{"compound": "MoRu(11-20) surface", "space_group": "P-6m2", "system": "film 9.7 angstroms in thickness", "method": "DFT-PBE", "γ_surf [J/m2]": 2.60}
{"compound": "ScGe(010) surface", "space_group": "Cmcm", "system": "film 10.0 angstroms in thickness", "method": "DFT-PBEsol", "mean distance to the closest neighbouring atom [angstrom]": 2.705, "slab thickness d between the centres of the outermost atoms [angstrom]": 7.481, "minimum distance between any two atoms [angstrom]": 2.669}
{"compound": "MoS2", "system": "sheet", "method": "DFT-PBE", "unit-cell edge length a [angstrom]": 3.183, "thickness t measured between outermost atomic centres [angstrom]": 3.126}
{"compound": "PtSSe", "space_group": "P-3m1", "system": "isolated sheet, 4-layer stack", "method": "PBE+D3(BJ)", "density of states within about 0.2 eV of the Fermi energy [states/eV per atom]": 0.125}
{"compound": "Ta2NbC3", "space_group": "P-3m1", "system": "Ti substituting for Nb, 1 in 4", "method": "DFT-r2SCAN", "density of states within about 0.4 eV of the Fermi energy [states/eV per atom]": 0.315}
{"compound": "LaPd2Sb2", "space_group": "P4/nmm", "system": "(100) surface, 7.0 Å film", "method": "DFT (LDA)", "E_vac − EF [eV]": 4.35}
{"compound": "Ag2Au", "space_group": "C2/c", "method": "EAM (force field)", "mean atomic volume [Å3/atom]": 16.8}
{"compound": "Hf2Zr2CN3", "space_group": "R-3m", "method": "WC", "density of states within about 0.4 eV of the Fermi energy [states/eV per atom]": 0.289}
{"compound": "La3ScO6", "space_group": "R3", "method": "DFT-PBE", "mean atomic volume [Å3/atom]": 16.0}
{"compound": "LaYAl2O6", "space_group": "R32", "system": "neutral V_{Y}, 40-atom host supercell, chemical potentials taken from the elemental phases", "method": "SevenNet-l3i5+D3(BJ) (machine-learned potential)", "defect formation enthalpy ΔHf [eV]": 11.88}
{"compound": "SnSi2Ge3", "space_group": "Cm", "system": "neutral V_{Ge} (site 4 of 4), 36-atom host supercell, chemical potentials taken from the elemental phases", "method": "DFT-PBE", "remark": "doubtful", "defect formation enthalpy ΔHf [eV]": 3.19}
{"compound": "layered perovskite Sr2VO4", "method": "DFT-PBEsol", "net magnetic moment μ [μ_B/atom]": 0.12}
{"compound": "YAlO3", "space_group": "R32", "system": "neutral Y vacancy, 40-atom cell", "method": "DFT-PBE", "total spin moment ms of the cell [μB]": 3, "maximum atom-resolved spin moment [μB]": 0.377}
{"compound": "WMoSe4", "space_group": "Cm", "method": "MACE-MPA-0+D3(BJ) (machine-learned potential)", "mean atomic volume [Å3/atom]": 20.4}
{"compound": "HfTiO4(001) surface", "space_group": "P21", "system": "film 10.1 angstroms in thickness", "method": "SevenNet-l3i5 (machine-learned potential)", "γ_surf [J/m2]": 2.11}
{"compound": "YTaSi2(010) surface", "space_group": "Pmc21", "system": "film 15.9 angstroms in thickness", "method": "RPBE", "E_vac − EF [eV]": 3.11}
{"compound": "NbV2Si6", "space_group": "C222", "method": "DFT-PBE", "unit-cell edge length a [angstrom]": 4.690, "b-axis lattice constant [angstrom]": 8.051, "c [angstrom]": 6.457, "mass density [g/cm^3]": 4.948, "mean distance to the closest neighbouring atom [angstrom]": 2.510, "minimum distance between any two atoms [angstrom]": 2.473}
{"compound": "AlB2N3", "system": "isolated sheet", "method": "revPBE+D3(BJ)", "calculated energy gap [eV]": 3.81}
{"compound": "ε-Ti2N(001) surface", "space_group": "P42/mnm", "system": "film 4.5 angstroms in thickness", "method": "DFT-PBE", "remark": "doubtful: it includes the strain energy of another functional's geometry", "γ_surf [J/m2]": 2.63}
{"compound": "Bi2GaAlSb4", "space_group": "I-42m", "method": "DFT-PBEsol", "density of states within about 0.4 eV of the Fermi energy [states/eV per atom]": 0.378}
{"compound": "SnPtSeS3", "system": "isolated sheet", "method": "DFT-PBEsol", "mean distance to the closest neighbouring atom [angstrom]": 2.436, "thickness t measured between outermost atomic centres [angstrom]": 3.146, "unit-cell edge length a [angstrom]": 7.255, "b-axis lattice constant [angstrom]": 12.52, "average nearest-neighbor distance around S (CN = 3) [angstrom]": 2.467, "average nearest-neighbor distance around Se (CN = 3) [angstrom]": 2.619}
{"compound": "ZrTiO4(100) surface", "space_group": "I-4m2", "system": "film 3.9 angstroms in thickness", "method": "DFT-HSE06", "VBM depth below vacuum [eV]": 8.27}
{"compound": "YSc5In2N8", "space_group": "R3m", "system": "neutral Sc_{In} (site 2 of 2), calculated in a cell of 48 atoms", "method": "DFT-PBE", "calculated widest gap in the density of states around EF [eV]": 0.650, "calculated gap between the highest occupied and lowest unoccupied levels [eV]": 0.650}
{"compound": "Li15Si4", "space_group": "I-43d", "system": "As substituting for Si, 1 in 8", "method": "DFT-r2SCAN", "remark": "doubtful", "density of states within about 0.4 eV of the Fermi energy [states/eV per atom]": 0.150}